## Zn3Cu (space group Pmm2, #25)
DFT (r2SCAN) results
elastic constant (C44): 63.8 GPa
elastic constant (C55): 49.7 GPa
elastic constant (C66): 65.9 GPa

## EuNaS2 (space group R-3m, #166)
DFT (r2SCAN) results
elastic constant (C11): 91.7 GPa
elastic constant (C12): 24.8 GPa
elastic constant (C13): 24.4 GPa
elastic constant (C33): 55.9 GPa
elastic constant (C44): 23.6 GPa
elastic constant (C14): 4.5 GPa

## Rh2Ca2Sr3 (space group C2/m, #12)
DFT (r2SCAN) results
elastic constant (C44): 16.9 GPa
elastic constant (C55): 11.1 GPa
elastic constant (C66): 13.6 GPa
elastic constant (C15): -4.4 GPa
elastic constant (C25): -3.4 GPa
elastic constant (C35): 2.4 GPa

## InNi2Mg6 (space group Immm, #71)
DFT (r2SCAN) results
elastic constant (C44): 11.7 GPa
elastic constant (C55): 33.8 GPa
elastic constant (C66): 44.4 GPa

## CoRuSi (space group Pnma)
DFT (r2SCAN) results
elastic constant (C11): 437 GPa
elastic constant (C12): 184 GPa
elastic constant (C13): 150 GPa
elastic constant (C22): 297 GPa
elastic constant (C23): 148 GPa
elastic constant (C33): 424 GPa

## Rh2NiW (space group Pmmn, #59)
DFT (r2SCAN) results
elastic constant (C44): 101 GPa
elastic constant (C55): 95.6 GPa
elastic constant (C66): 95.8 GPa

## Ga2ZnBa3 (space group Cmmm, #65)
DFT (r2SCAN) results
elastic constant (C44): 21.4 GPa
elastic constant (C55): 22.5 GPa
elastic constant (C66): 8.3 GPa

## ZnCu2SiTeSe3 (space group Cm, #8)
DFT (r2SCAN) results
elastic constant (C11): 117 GPa
elastic constant (C12): 32.5 GPa
elastic constant (C13): 54.3 GPa
elastic constant (C22): 110 GPa
elastic constant (C23): 54.6 GPa
elastic constant (C33): 91.9 GPa